Calculated properties

At the SevenNet-0+D3(BJ) (machine-learned potential) level, Ca₃Ga₂O₅Cl₂ (No. 139) (-1% uniaxial deformation along [110]) shows an energy relative to the unstrained structure of 0.822 meV/atom and an axial stress under uniaxial loading (tensile positive) of -1.896 GPa.
According to rev-vdW-DF2, CrSe2 (P-3m1) has a formation enthalpy of -0.4 eV/atom.
According to PET-OMAD-S (machine-learned potential), In5As2Sb3 (R3m) has a volume of 32 Å3/atom.
At the PBEsol level, a nanosheet of In₆Se₅S (+2% uniaxial strain along the shortest lattice vector, other dimensions fixed) shows an energy relative to the unstrained structure of 2.297 meV/atom and a uniaxial stress (tension positive) of 1.057 N/m.
According to PBE, InGaAs₂ (No. 166) has a volume of 22 Å3/atom.
At the PBE level, a nanosheet of NiO₈Cl₂ shows a maximum local spin moment of 1.625 μB.
According to HSE06, SiGe (No. 164) has a theoretical min. direct gap of 0.559 eV.
At the SevenNet-0 (machine-learned potential) level, ThSbS (P4/nmm) shows a formation enthalpy of -1.4 eV/atom.
According to PET-MAD-S 1.6 (machine-learned potential), CaHgF₃ (No. 161) has a compression modulus of 57 GPa.
At the r2SCAN level, WTi₃Si₄ (No. 25) (-1.5% uniaxial deformation along [001]) shows an energy relative to the unstrained structure of 1.403 meV/atom and an axial stress under uniaxial loading (tensile positive) of -1.861 GPa.
At the PBE level, Sn₂GeSiO₈ (No. 160) shows a volume of 24 Å3/atom.
According to PBEsol, Sc₂AlGa₃N₆ (No. 8) (at p = 1.5 GPa) has a theoretical min. direct gap of 1.931 eV.